First-principles data

Nb substituting for Sc in ScNi2In (space group Fm-3m) (25% Nb) was studied in TM, where its density of states within about 0.4 eV of the Fermi level equals 0.695 states/eV per atom. Within DFT (PBEsol), As₂CdGe (space group P4̄m2) is found to have a volume of 25.2 Å³/atom.